## Ba3Cd2As4 (C2/m), (010) surface, 4.7 Å film
RPBE results
electron affinity: 1.6 eV

## YSc4In2N7 (Cm)
SevenNet-0 (machine-learned potential) results
V/N: 12 A^3/atom

## LiSbTe2 (P-3m1)
PET-MAD-S 1.6 (machine-learned potential) results
remark: without LO-TO splitting
ω$_{max}$(Γ): 234 1/cm

## body-centered cubic molybdenum, (111) slab, film thickness 4.5 Å
DFT-PBE results
remark: doubtful
work function φ: 3.9 eV
measured: work function = 4.55 eV (bcc, single crystal, (111) face)